{"formula": "AgFeO₂", "sg": "C2/c", "case": "at 600 K", "xc": "r2SCAN+U", "lattice thermal conductivity within one 100 nm grain (a) [W/(m K)]": 3.0, "lattice thermal conductivity within one 100 nm grain (b) [W/(m K)]": 3.9, "lattice thermal conductivity within one 100 nm grain (c) [W/(m K)]": 4.4}
{"formula": "TlAgZnF₆", "sg": "P-31c", "case": "at 300 K", "xc": "r2SCAN", "lattice thermal conductivity within one 100 nm grain (a) [W/(m K)]": 0.96, "lattice thermal conductivity within one 100 nm grain (b) [W/(m K)]": 0.96, "lattice thermal conductivity within one 100 nm grain (c) [W/(m K)]": 0.68}
{"formula": "BaCuSi₂P₃", "sg": "P2₁/m", "case": "at 600 K", "xc": "r2SCAN", "lattice thermal conductivity within one 100 nm grain (a) [W/(m K)]": 0.81, "lattice thermal conductivity within one 100 nm grain (b) [W/(m K)]": 0.99, "lattice thermal conductivity within one 100 nm grain (c) [W/(m K)]": 0.53}
{"formula": "LaCuSeS", "sg": "P2₁/c", "case": "at 300 K", "xc": "r2SCAN", "lattice thermal conductivity within one 100 nm grain (a) [W/(m K)]": 0.85, "lattice thermal conductivity within one 100 nm grain (b) [W/(m K)]": 1.3, "lattice thermal conductivity within one 100 nm grain (c) [W/(m K)]": 1.1}